Computed values

Within SevenNet-0+D3(BJ) (machine-learned potential), hafnium silicate(1 0 0) [I-4m2] (thickness t = 3.7 Å) is found to have a γ<sub>surf</sub> of 0.84 J m⁻².

Within revPBE+D3(BJ), the V<sub>As</sub>[0] defect (site 3 of 6) in ordered In<sub>0.5</sub>Ga<sub>0.5</sub>As [P3m1] (48-atom supercell) (remark: doubtful: the moment doesn't fit the electron count, so bands are partly filled on this k-mesh) is found to have a total magnetic moment per cell of 0.720 μB and a largest local spin magnetic moment μ<sub>spin</sub> of 0.110 μB.

The (110) surface of CoNiSi2 [Pmm2] (6.5 Å film) was studied in PBE, where its magnetic moment per atom equals 0.00 μ_B/atom.

Within MACE-MPA-0 (machine-learned potential), Lu4AlGa3O12 [R3] is found to have a bulk modulus K of 179 GPa.

Within PET-MAD-S 1.6+D3(BJ) (machine-learned potential), Cs2FI [P4/mbm] is found to have a mean atomic volume of 39.8 Å³ per atom.

MgGa<sub>3</sub> [P6<sub>3</sub>/mmc] was studied in AM05 (remark: doubtful), where its density of states within about 0.4 eV of the Fermi energy equals 0.399 states/eV per atom.

Within PBEsol, a free-standing 2D crystal of BiSb<sub>3</sub>Te<sub>6</sub> is found to have a conduction band minimum below the vacuum level of 4.34 eV.

A neutral Nb vacancy in HfNbS4 [P-3m1] (24-atom cell) was studied in PBE+D3(BJ), where its average outward displacement of the defect's nearest neighbors equals -0.019 Å and its largest atomic shift in the host crystal equals 0.181 Å.

Within r2SCAN, Na5LiC6 [Imm2] is found to have a formation energy of 0.05 eV atom⁻¹.

Within PBE, a neutral Ir vacancy (site 1 of 4) in IrAl [P3m1] (under -3% of biaxial strain in the (0001) plane, 32-atom cell, Ir-rich) is found to have a ΔE<sub>f</sub> of 1.15 eV.

Ga<sub>3</sub>PAsSb(11-20) [P3m1] (thickness t = 6.1 Å) was studied in PBEsol, where its ionisation energy equals 5.00 eV.

IrPtGeSi(0 1 0) [Pmc2<sub>1</sub>] (thickness t = 18.2 Å) was studied in PBE (remark: doubtful: it includes the strain energy of another functional's geometry), where its γ<sub>surf</sub> equals 1.90 J m⁻².